We ran LAK on r2SCAN geometries on a Ga atom (bonded to 4 O; 3.33 Å from the defect) at an O vacancy (charge +2; the missing O was bonded to 2 In and 2 Zn; nearest metals Zn at 2.3 Å, In at 2.5 Å, Zn at 3.1 Å, Ga at 3.3 Å and In at 3.3 Å) in amorphous InGaZnO4 of low density (5.24 g/cm³) (remark: such values missed their lab check; a learned potential made the glass) and found that its ⁷¹Ga QCC (C_Q) is 13.6 MHz.